Simulation summary

[PBEsol] In2GaAlAs4 in P-42m: bulk modulus = 63 GPa